Nb2C, thin (10-10)-oriented layer, about 8 Å thick, with Ta for the outermost Nb; PBE; D(E) averaged from about 0.2 eV below to about 0.2 eV above EF: 0.927 states/eV per atom
InGa2AsSb2 in I-4m2, Cd substituting for In, 1 in 5; PBEsol (remark: doubtful); ΔE_sub: 0.42 eV
Ga3Sb2P in Imm2, (010) slab, 18.7 Å film; PBEsol; electron affinity: 4.28 eV
GaAlIn4As2Sb4 in Cm; PBEsol; volume per atom: 30.4 Å³/atom
Ga2Al3As4Sb in R3m, (11-20) surface, 6.1 Å film; PBEsol; IP: 5.13 eV
ordered In0.5Al0.5Sb in P3m1, (11-20) slab, 4.5 Å film; HSE06@PBE; computed Eg: 1.99 eV
PbCaS2 in R-3m, (11-20) slab, 6.1 Å film; LDA (remark: doubtful: it includes the strain energy of another functional's geometry); surface energy per unit area: 0.94 J m-2
hexagonal PdTe, substitutional Au on the Pd site, 1 in 16; r2SCAN+rVV10; D(E) averaged from about 0.4 eV below to about 0.4 eV above EF: 0.499 states/eV per atom
hexagonal close-packed Ag, (0001) slab, 9.5 Å film; PBEsol; average nearest-neighbour interatomic distance: 2.855 angstrom; film thickness measured between the outermost atomic centers: 6.984 angstrom; separation of the closest pair of atoms: 2.852 angstrom
LiPt3CdZn3 in P-4m2, Na substituting for Li, 1 in 4; PET-OMat-S (machine-learned potential); ΔE_sub: 1.28 eV
MoPt2Si3 in Pmc21, Au substituting for Pt (5-fold site), 1 in 8; PBE; a-axis lattice constant: 3.510 angstrom; b-axis length: 9.270 angstrom; c-axis length: 5.551 angstrom; average bond length at the dopant site (5 nearest neighbors): 2.544 angstrom; volume change per atom: 0.648 %
Al5InGa2N8 in Cm; PET-OMAD-S (machine-learned potential); compression modulus: 184 GPa
V2Mn2O7 in C2/m, substitutional Nb on the vanadium site, 1 in 6; PBEsol; net magnetic moment of the simulation cell (spin only): 30 μB; maximum spin magnetic moment on a single atom: 3.718 μB
Al4RuMo in Cmmm, substitutional Zn on the Al site (next to 9 Al, 2 Mo and 3 Ru), 1 in 24; PBE; ΔE_sub: 0.90 eV
NaNCO in R3m, neutral Na vacancy, 32-atom cell; PBE; average outward breathing displacement of the defect's nearest neighbours: 0.208 angstrom; maximum change in position of a host atom: 0.271 angstrom
NiAg3 in Pm-3m, (111) surface, 11.3 Å film; PBE (remark: doubtful); D(E) averaged from about 0.2 eV below to about 0.2 eV above EF: 0.530 states/eV per atom
BaSrCaReS6 in I-4; PBE; E_form: -1.26 eV/atom
W2MoSi6 in Fmmm, neutral W vacancy, 27-atom cell, from the pure elements; BLYP (remark: doubtful: it includes the strain energy of another functional's geometry); E_form: 2.33 eV
MoWSSe3 in Pmn2_1, nanosheet, 1 layer; PET-OMat-S+D3(BJ) (machine-learned potential); E_form: -0.61 eV/atom
Ta in Im-3m, (110) surface, 7.0 Å film; MS2 (remark: doubtful: it includes the strain energy of another functional's geometry); surface energy per unit area: 2.69 J m-2 [lab value: Ta (Im-3m): mean surface energy = 2.5 J/m² (solid-vapor, at the melting point)]
NiPd2IrGe2 in P2_1/m, neutral Ir on the Pd site (7-fold site), 24-atom cell; r²SCAN; D(E) averaged from about 0.4 eV below to about 0.4 eV above EF: 0.435 states/eV per atom
CoZrH3 in Cmcm, (010) slab, 5.1 Å film; PBEsol; surface energy per unit area: 2.41 J m-2
Cu3In2YO6 in C2/m, (010) slab, 5.1 Å film; PBE; IP: 4.78 eV
In2Ga2AlP5 in R3m; PET-OMat-S+D3(BJ) (machine-learned potential); stiffness matrix element C44: 33.90 GPa; polycrystalline Poisson's ratio ν (Hill average): 0.277; Vickers hardness (empirical model): 5.908 GPa; longitudinal acoustic velocity (polycrystalline average): 5.553 km/s; transverse acoustic velocity vT in polycrystalline form: 3.086 km/s; Debye temperature (elastic): 363.7 K
PbSnF4 in P4/mmm; HSE06@PBE; computed Eg: 4.34 eV [lab value: PbSnF4 (fluorite, Fm-3m): band gap = 3.5 eV (quenched to room temperature)]
Mg3S2Se in I-4m2; PBEsol; a-axis lattice constant: 4.067 angstrom; c-axis length: 17.18 angstrom
Bi3SbTe6 in Cm, nanosheet, 2 layers; r2SCAN+rVV10; computed lowest direct bandgap: 0.676 eV
Ni2MnIn in Fm-3m, (110) surface, 4.3 Å film; PBE; magnetization M: 1.14 μ_B/atom
NiAs-type NiTe in P6_3/mmc, (10-10) slab, 13.8 Å film; PBE; D(E) averaged from about 0.2 eV below to about 0.2 eV above EF: 0.651 states/eV per atom
GeSiO4 in P21/c, (001) surface, 4.7 Å film; rigid-ion Morse (force field); surface energy per unit area: 1.69 J m-2
ordered PtS0.4Se1.6 in P1, substitutional Cr on the Pt site (site 1 of 5), 1 in 10; rVV10; D(E) averaged from about 0.4 eV below to about 0.4 eV above EF: 0.225 states/eV per atom; spin polarization near EF: 9.01 %; net magnetic moment of the simulation cell (spin only): 2.815 μB; maximum spin magnetic moment on a single atom: 2.563 μB
Nb2SC in Imm2, (010) slab, 9.5 Å film; BLYP; D(E) averaged from about 0.2 eV below to about 0.2 eV above EF: 0.614 states/eV per atom